Calculated properties

TASK predicts that Fe on In's site with added H near the interface of amorphous Al2O3 on bixbyite In2O3(001) (3.7 Å into the bixbyite In2O3 from interface 1) (remark: one site in one model; shallow levels aren't counted) has a thermodynamically stable charge state for all Fermi levels in the gap of bixbyite In2O3 of 1 e.